DFT results

crystal, case, method, remark, result
a-HfO₂ with a surface OH coverage of 6.7 per nm², "reaction Hf(NMe2)4 → HfC8H24N4(H)* (in which the surface's O-H bond parts, with what it took from the surface in brackets; Hf(NMe2)4 = tetrakis(dimethylamido)hafnium) at a full inhibitor layer of dichlorodimethylsilane (bound by SiMe2Cl2 + H* → SiC2H6Cl* + HCl; 3.3 per nm²), less one molecule per cell,, cell footprint 1.19 nm²", r2SCAN+rVV10, one patch of a glass that a learned potential made, q_Bader of the reacting O atom at the transition state -1.32 e; q_Bader of the reacting H atom at the transition state 0.57 e; q_Bader of the reacting N atom at the transition state -1.17 e
pristine (100) surface of TiN, "bis(ethylcyclopentadienyl)ruthenium adsorbed on a full inhibitor layer of butylsilane (bound by SiH3(nBu) → SiC4H11* + ½ H2; 5.6 per nm²), less one molecule per cell,, cell footprint 1.78 nm²", transition-state theory on rev-vdW-DF2//r2SCAN+rVV10, not checked against measurements; with estimated vibrations, "150 °C rate constant for desorption as the intact molecule, as log10(k/s⁻¹) 12.9"
amorphous MoO3 with 4.1 OH per nm² (a model of molybdenum's native oxide), "reaction [C5H5N]* + Ru(tmm)(CO)3 → [C5H5N]Ru(tmm)(CO)2* + CO (Ru(tmm)(CO)3 = tricarbonyl(trimethylenemethane)ruthenium) at a full inhibitor layer of pyridine (bound by pyridine → C5H4N* + H*; 2.0 per nm²), less one molecule per cell,, 1.46 nm² cell", rev-vdW-DF2//r2SCAN+rVV10, "not checked against measurements; a structure isn't fully relaxed; from a constrained structure, not a true saddle; one patch of a glass that a learned potential made", energy of the transition state with respect to the separated reactants 1.83 eV; energy barrier with respect to the adsorbed state 2.49 eV
"W(110)-(2×1)-O (0.5 ML, threefold hollow sites)", "RuO4 adsorbed, cell footprint 1.13 nm²", optB88-vdW//r2SCAN+rVV10, not checked against measurements; a bond of the adsorbed molecule is much longer than in the gas; includes a rearrangement of the surface, E_ads of the molecule (negative = bound) -6.54 eV
"CoSi₂(111) terminating in a Si-Co-Si sandwich layer, without adsorbates", "MoCl5 adsorbed on a full inhibitor layer of aniline (bound by aniline → C6H6N* + H*; 3.6 per nm²), cell footprint 1.10 nm²", r2SCAN+rVV10, "the adsorbed precursor is ionized, so this holds only at about one per cell", "nearest-neighbour distance from the molecule's Cl to inhibitor H 2.79 angstrom; vertical position of the precursor's Mo atom relative to the topmost non-hydrogen atom of the unperturbed layer, positive above 1.7 angstrom; net molecular charge in the adsorbed state (Bader partitioning) -0.56 e"
"Mo (110), bare", "MoO2Cl2 adsorbed on a full inhibitor layer of phenylphosphonic acid (bound by PhPO3H2 → PC6H6O3* + ½ H2; 2.0 per nm²), surface cell area 1.54 nm², p = 10 Pa", transition-state theory on optB88-vdW//r2SCAN+rVV10, not checked against measurements; with estimated vibrations, "log10 θeq of the intact molecule at 400 °C, neglecting reactions 0.0"
amorphous SiO2 with 4.1 OH per nm², "MoO2Cl2 adsorbed on a full inhibitor layer of phenol (bound by phenol + OH* → C6H5O* + H2O; 4.1 per nm²), less one molecule per cell,, 1.45 nm² cell", ωB97M-V//r2SCAN+rVV10, not checked against measurements; one patch of a glass that a learned potential made; the slab has a lower form, E_ads of the molecule (negative = bound) -0.60 eV
a-InGaZnO₄ with a surface OH coverage of 6.9 per nm², "MoF6 adsorbed, surface cell area 1.16 nm², p = 10 Pa", transition-state theory on optB88-vdW//r2SCAN+rVV10, "not checked against measurements; a lower, reacted state exists; includes a rearrangement of the surface; one patch of a glass that a learned potential made; the slab has a lower form", "log10 θeq of the intact molecule at 250 °C, neglecting reactions 0.0"
OH-covered wurtzite CoO(0001) (5.7 bridging OH/nm²) as a model for the native oxide on Co, "bis(ethylcyclopentadienyl)ruthenium adsorbed on a full inhibitor layer of 3-hexyne (bound by hexyne + H* → C6H11*; 2.8 per nm²), cell footprint 1.40 nm²", transition-state theory on r2SCAN+rVV10, not checked against measurements; with estimated vibrations, "Ea(molecular desorption, 250 °C) in the Arrhenius rate law 0.55 eV; log10 of the desorption prefactor of the molecularly adsorbed species in s⁻¹ at 250 °C 18.2; 150 °C rate constant for desorption as the intact molecule, as log10(k/s⁻¹) 11.7; 250 °C rate constant for desorption as the intact molecule, as log10(k/s⁻¹) 12.9"
bare Ru(0001), "reaction Ir(acac)3 → C15H20IrO6* + H* (by C-H scission; Ir(acac)3 = tris(acetylacetonato)iridium) at a full inhibitor layer of (dimethylamino)trimethylsilane (bound by SiMe3(NMe2) → SiC5H14N* + ½ H2; 1.9 per nm²), less one molecule per cell,, 1.57 nm² cell, gas at 10 Pa", transition-state theory on r2SCAN+rVV10, not checked against measurements; with estimated vibrations, "Ea(from adsorbed state, 250 °C) in the Arrhenius rate law 0.04 eV; log10 of the prefactor of the reaction from the adsorbed state in s⁻¹ at 250 °C 13.1; base-10 logarithm of the unimolecular rate constant from the adsorbed state in s⁻¹ at 250 °C 12.7; base-10 logarithm of the reverse rate coefficient in s⁻¹ at 250 °C 9.4; log10 of the reaction probability per impingement at T = 250 °C 0.0"
OH- and H-passivated Si(100)-(2×1) with one of each on every dimer and the OH groups lined up on a single side of the row, "reaction Ru(tmm)(CO)3 → Ru(tmm)(CO)2* + CO (Ru(tmm)(CO)3 = tricarbonyl(trimethylenemethane)ruthenium) at a full inhibitor layer of (dimethylamino)trimethylsilane (bound by SiMe3(NMe2) + H* → SiC3H9* + C2H7N; 3.4 per nm²), cell footprint 1.18 nm²", HSE06-D3(BJ)//r2SCAN+rVV10, "not checked against measurements; a surface atom is drawn up, over an unknown barrier; from a constrained structure, not a true saddle; its electronic state is in doubt; other bonds change too", "energy of the transition state with respect to the separated reactants 5.67 eV; energy barrier with respect to the adsorbed state 6.09 eV; transition-state energy difference between the inhibited and uninhibited surfaces (inhibited − uninhibited, each at its best site) 4.52 eV"
"β-Si3N4(0001) with 6.0 OH and 6.0 NH per nm², carrying the product of O-H* + Ru(PhEt)(Et-chd) → O-Ru(PhEt)(Et-chd·H)*", "reaction Ru(PhEt)(Et-chd·H)* + H2 → RuH(PhEt)(Et-chd·H)* + H* (with that H on an atom that held the fragment), cell footprint 1.50 nm²", r2SCAN+rVV10, the slab has a lower form, q_Bader of the reacting O atom at the transition state -1.56 e; q_Bader of the reacting Ru atom at the transition state 0.86 e